DFT results

ScPd2In4 [P4/mmm], (112) surface by r2SCAN -> E$_{vac}$ − E$_F$ 4.2 eV
orthorhombic CuCaSrGe$_3$ [Fmmm] by r2SCAN+rVV10 -> formation enthalpy -0.6 eV atom⁻¹